Calculated properties

[rev-vdW-DF2//r²SCAN+rVV10] Si(111) covered by 1 ML H (one per top Si atom), etch step (*Si)3SiH + HBr(g) → (*Si)2SiHBr + *SiH (HBr breaking the Si-Si back bond), in-plane supercell area: 1.15 nm2 (remark: r2SCAN+rVV10 missed its lab check on barriers): Ea from the adsorbed state = 1.47 eV, ETS relative to the separated reactants = 1.32 eV, activation barrier in the reverse direction = 1.33 eV, Ea,overall (largest rise from any state to a later one) = 1.47 eV
[rev-vdW-DF2//r²SCAN+rVV10] dried amorphous SiO2, with strained, exposed Si and 1.4 free OH per nm², reaction PH3 → PH2* + H* (with the H going to the surface's O, opening one of the surface's Si-O bonds), 1.45 nm² cell (remark: r2SCAN+rVV10 missed its lab check on barriers; one patch of a glass that a learned potential made; the slab has a lower form): activation barrier relative to the adsorbed state = 0.93 eV, apparent activation energy relative to the separated reactants = 0.32 eV